{"compound": "atomic oxygen on a Ru monolayer on Rh/Ru(0001) at a strain of +1%", "method": "the mean of r²SCAN and BEEF-vdW", "oxygen adsorption energy (θ = 1/4 ML) [eV]": -2.93, "adsorption energy of oxygen on increasing the coverage from 1/4 to 1/2 ML [eV]": -2.49, "differential O adsorption energy from 1/2 to 1 ML [eV]": -1.84, "ΔWF at 1/4 ML coverage [eV]": 0.23, "surface-normal vibrational wavenumber of O at 1/4 ML [cm-1]": 465, "energy to exchange the top two layers with adsorbed oxygen [eV atom⁻¹]": 0.050}